Simulation summary

Task: estimate the r²SCAN+rVV10 result for RbTl2NpCl6 [R3].
Answer: ΔE_hull 67 meV/atom, cohesion energy 3.74 eV per atom, ρ 4.62 g/cc and E_form (SOC) -1.849 eV per atom

Task: estimate the r²SCAN result for La2ScSnO [P4/mmm].
Answer: absorptive part of the interband relative permittivity at 0.5 eV 60, absorptive part of the interband relative permittivity at 0.75 eV 47, absorptive part of the interband relative permittivity at 1 eV 39, absorptive part of the interband relative permittivity at 1.25 eV 21, absorptive part of the interband relative permittivity at 1.5 eV 13 and absorptive part of the interband relative permittivity at 2 eV 14

Q: What does r²SCAN give for LaPd2Zn5 [Immm]?
A: The Zn 3d PDOS per atom integrated over occupied states is 10 and the centroid of the occupied Zn 3d PDOS (EF = 0) is -7.34 eV.

Task: estimate the r²SCAN result for LaPt2Zn2 [I4/mmm].
Answer: rigidity modulus 21.5 GPa, Young's modulus 60.8 GPa, negative ratio of transverse to axial strain 0.41, ρ 11.3 g/cc, B 115 GPa and universal elastic anisotropy index 0.31

Q: What does r²SCAN shifted to the HSE06 gap give for Ca2Ag2IrO6 [C2/m, #12]?
A: The refractive index in the long-wavelength limit is 2.33, the clamped-ion dielectric permittivity ε(∞) is 5.43, the refractive index n (λ = 589 nm) is 2.41, the long-wavelength birefringence is 0.161, the birefringence at 589 nm is 0.364 and the lowest photon energy with direct absorption coefficient α_dir ≥ 1 μm⁻¹ is 1.49 eV.

Q: What does r²SCAN+rVV10 give for C26H24MnN6O2S2 [P-1, #2]?
A: The bandgap pressure coefficient αP is -91.0 meV/GPa, the calculated V(dE_g/dV) is 1.26 eV, the calculated slope of the minimum direct gap vs. ln(V/V0) is 1.22 eV, the d ln μ/d ln V of the magnetic moment μ is 0.00 and the B is 13.8 GPa.

Task: estimate the r²SCAN result for MnGa2Se2S2 [C2].
Answer: Mn 3d PDOS per atom integrated over occupied states 5.3, mean energy of the filled manganese 3d states measured from the valence band edge -2.45 eV, Ga 4s PDOS per atom integrated over occupied states 1.0, mean energy of the filled gallium 4s states measured from the valence band edge -7.37 eV, Ga 4p PDOS per atom integrated over occupied states 1.7 and Se 4p PDOS per atom integrated over occupied states 4.6

Task: estimate the r²SCAN+rVV10 result for Ba8Rh2O [C2/m, #12].
Answer: elastic constant C46 -2.4 GPa

Task: estimate the HSE result for Sr2RhIrO8 [P-1, #2].
Answer: size of the largest magnetic moment inside any rhodium atomic sphere 0.87 μB and size of the largest magnetic moment inside any oxygen atomic sphere 0.39 μB

Task: estimate the r²SCAN result for Ca2O(SO4) [C2/m].
Answer: electron effective mass along b 0.59 m0, electron effective mass m* along a direction tilted 2° from the reciprocal axis a* 0.69 m0 and conduction-band effective mass at 2° from the c axis 0.82 m0

Task: estimate the r²SCAN+rVV10 result for La2SeCl2 [R-3m].
Answer: absorptive part of the interband relative permittivity at 3 eV 3.3 and absorptive part of the interband relative permittivity at 5 eV 1.1

Task: estimate the r²SCAN result for Sc3Pd2Zn7 [R-3m].
Answer: σ_abs/V for a small spherical nanoparticle in water at λ = 400–700 nm 24 μm²/μm³ and σ_abs/V for a small spherical nanoparticle in water at λ = 700–1350 nm 4.4 μm²/μm³

Q: What does r²SCAN give for ZrTi5Co4 [P4/mmm, #123]?
A: The σ_abs/V for a small spherical nanoparticle in water at λ = 400–700 nm is 9.7 μm²/μm³ and the σ_abs/V for a small spherical nanoparticle in water at λ = 700–1350 nm is 5.6 μm²/μm³.

Task: estimate the r²SCAN result for HfNb3Co8 [P3m1, #156].
Answer: mean Bader charge on hafnium atoms 1.48 e, mean Bader charge on niobium atoms 0.88 e and mean Bader charge on cobalt atoms -0.52 e

Task: estimate the r²SCAN result for Ti2NiIr2AgAl2 [P-4m2] (remark: metallic, and in good metals electrons carry most of the heat).
Answer: Pugh ratio (K/G) 2.95, longitudinal acoustic velocity 5.30 km/s, sound velocity vT (shear mode) 2.56 km/s, Debye velocity 2.88 km/s, θ_Debye 353 K and κ_min 0.98 W m-1 K-1

Q: What does r²SCAN give for Sc3SnN [Pm-3m, #221]?
A: The ε1 at 633 nm is -0.14 and the imaginary relative permittivity (2nk) at 633 nm is 8.5.

Task: estimate the r²SCAN result for Ba4Ir3TaO12 [R-3m, #166].
Answer: electron density-of-states effective mass 0.99 m0, effective density of states in the conduction band at 300 K 2.5e+19 cm^-3, gap to the next-higher conduction band 1.94 eV, hole effective mass 2.4 m0, m*_DOS,h 4.7 m0 and effective valence band density of states (300 K) 2.6e+20 cm^-3

Task: estimate the r²SCAN result for recoil-free γ-ray resonance absorption by antimony-121 in Cr2Cu3Sb4 [P63/mmc, #194].
Answer: average isomer shift relative to InSb 0.15 mm/s

Task: estimate the r²SCAN result for Rh2FeAl [P4/mmm].
Answer: plasma energy 2.54 eV, root mean square (RMS) electron velocity on the Fermi surface 3.53 ×10⁵ m/s, ρλ 29.4 ×10⁻¹⁶ Ω m², minimum plasma energy ħω_p 1.85 eV, maximum Drude plasma frequency 2.83 eV and ρ × λ (best axis) 24.6 ×10⁻¹⁶ Ω m²

Task: estimate the r²SCAN result for Ca3CuAl3 [C2/m, #12].
Answer: plasma energy 3.64 eV, root mean square (RMS) electron velocity on the Fermi surface 4.34 ×10⁵ m/s, ρλ 18.3 ×10⁻¹⁶ Ω m², minimum plasma energy ħω_p 2.40 eV, maximum Drude plasma frequency 5.04 eV and ρ × λ (best axis) 10.5 ×10⁻¹⁶ Ω m²

Q: What does r²SCAN+rVV10 give for TlBiMgBr6 [P-31c, #163]?
A: The hole effective mass mh* in the (001) plane is 1.2 m0 and the mh* (∥ c) is 1.1 m0.

Q: What does r²SCAN shifted to the HSE06 gap give for SrZrO3 (SZO) [P4/mbm, #127]?
A: The lowest photon energy with direct absorption coefficient α_dir ≥ 1 μm⁻¹ is 5.25 eV, the calculated excess of the optical onset over the energy gap is 0.43 eV, the lowest photon energy with direct absorption coefficient α_dir ≥ 10 μm⁻¹ is 5.71 eV, the direct absorption coefficient at 589 nm is 0.00 per μm and the ideal solar conversion efficiency of a 0.5 micron thick PV cell without phonon-assisted absorption is 0.0 %.

Q: What does r²SCAN give for MgNiIrGa [F-43m, #216]?
A: The Ni-site μ_spin magnitude (incl. SOC) is 0.31 μB and the net spin moment with SOC is 0.32 μB per formula unit.

Q: What does r²SCAN give for HfMnSb2 [P-3m1, #164]?
A: The reflectance at 450 nm is 46 %, the reflectance at 550 nm is 43 %, the reflectance at 633 nm is 45 % and the reflectance at 650 nm is 45 %.